| Crystal | Symmetry | Functional | Remark | ΔE_mix vs. P4/mmm Ta₂Mo and P4/mmm Nb₂Mo [meV/atom] |
|---|---|---|---|---|
| Ta₃Nb₅Mo₄ | I4/mmm, No. 139 | LDA (VWN) | doubtful: it includes the strain energy of another functional's geometry | 3.290 |